Calculated properties

formula; space group; case; functional; remark; work function [eV]
InGa2Te4; I-42m; (101) surface, 16.3 Å film; DFT (PBEsol); -; 5.04
Al4PtGe(101) slab; P4/mmm; 6.9 Å film; HISS+SOC; doubtful; 3.93
Rh2Si(100) slab; Pnma; 10.7 Å film; mTASK; -; 3.70
Co2Mn(001) slab; Cmcm; 5.8 Å film; DFT (PBEsol); doubtful; 5.16
Au5Pd4(010) slab; Immm; 8.5 Å film; DFT-LDA; -; 5.23
SnAg4Pd(010) slab; C2/m; 6.4 Å film; HSE06 hybrid DFT; -; 4.24
AlFe3Y2(10-10) slab; P63/mmc; 13.4 Å film; vdW-DF2; -; 3.40
TlTm; -; slab model of the (110) surface, about 11 Å thick, with Hg for the outermost Tl; HSE12s; doubtful; 3.56
Zr2HfCN2(110) slab; I4/mmm; 6.9 Å film; HSE06 hybrid DFT; -; 2.46
W2Ti(100) slab; I4/mmm; 11.0 Å film; HSE06 hybrid DFT; -; 3.89
TiRhPtZn; I-4m2; (100) surface, 4.0 Å film; r2SCAN meta-GGA; -; 4.71
Ni2CoMo(001) slab; Cmcm; 4.1 Å film; HSE06 hybrid DFT; -; 5.05
Rh3Ti2; -; slab model of the (001) surface, about 8 Å thick, with Co for the outermost Rh; r2SCAN+SOC; doubtful; 4.49
Mo4NbTa2Ti(11-20) slab; R-3m; 9.0 Å film; DFT (PBEsol); -; 4.62
Ni5Ta(100) slab; C2/m; 7.6 Å film; optB88-vdW; doubtful; 4.50
ZrLiSe2; -; slab model of the (11-20) surface, about 11 Å thick, with S for the outermost Se; vdW-DF-C09; -; 3.93
Pd3Ge(010) slab; Pnma; 11.6 Å film; HISS; -; 4.44
GaAuCa2(010) slab; Amm2; 6.1 Å film; HISS; -; 3.22
Au6Ag5In; -; (001) film, about 12 Å thick ({110} on the underlying tetragonal axes), with Cu for the outermost Au; DFT (PBEsol); -; 4.29
AlWO4(100) slab; Cmmm; 15.9 Å film; SCAN+rVV10; doubtful; 7.24
Ag2Nb3(110) slab; I4/mmm; 7.1 Å film; HISS; -; 4.45
CuCa3N2O(110) slab; P4/mmm; 9.8 Å film; r2SCAN+rVV10; -; 3.41
ordered RhIn0.2Al0.8(110) slab; P4/mmm; 8.4 Å film; optB86b-vdW; -; 4.86
Ru2Mo; -; slab model of the (0001) surface, about 13 Å thick; PBEsol+SOC; -; 4.72
SnZnRhIr(110) slab; F-43m; 6.6 Å film; DFT (PBEsol); -; 4.89
ordered Hf0.5Zr0.5As0.5P0.5(11-20) slab; R3m; 7.3 Å film; r2SCAN+rVV10; -; 4.01
Cu8Pt(001) slab; I4/mmm; 5.4 Å film; DFT (PBEsol); doubtful; 4.83
Au2Yb(110) slab; I4/mmm; 7.8 Å film; SG4; -; 3.47
NiFeHfSi2(100) slab; I-4m2; 7.4 Å film; BEEF-vdW; -; 4.77
Pd2Cr3(110) slab; I4/mmm; 7.8 Å film; r2SCAN meta-GGA; doubtful: the cells may be in different spin or electronic states, so their differences needn't come from the stated change; 4.83
AuPdLaCa; -; slab model of the (110) surface, about 10 Å thick; r2SCAN meta-GGA; -; 2.69
Pd3CrTi4(110) slab; P4/mmm; 10.3 Å film; GAM; doubtful; 3.90